Calculated properties

Ga₄N₂AsSb (Pmm2) / PET-OMAD-S (machine-learned potential) / formation energy from the elements: -0.05 eV/atom
YMn3Zn9 (C2/m) / SevenNet-0 (machine-learned potential) (remark: not the ground state) / formation energy from the elements: -0.12 eV/atom
HfPdNiAl (F4̄3m) / PBEsol / formation energy from the elements: -0.70 eV/atom
ZrMnRh2 (P4/mmm) / PET-OMat-S (machine-learned potential) / formation energy from the elements: -0.60 eV/atom
MgAu₅Hg₂ (I4/mmm) / HSE06 (remark: doubtful: it includes the strain energy of another functional's geometry) / formation energy from the elements: -0.16 eV/atom
In4BiAs2Sb (C222), C222 order / r²SCAN / formation energy from the elements: -0.24 eV/atom
CrPt₉Cu₂ (P4/mmm) / HSE06 (remark: doubtful: it includes the strain energy of another functional's geometry) / formation energy from the elements: -0.23 eV/atom
In₆AlP₅Sb₂ (R3m) / r²SCAN / formation energy from the elements: -0.29 eV/atom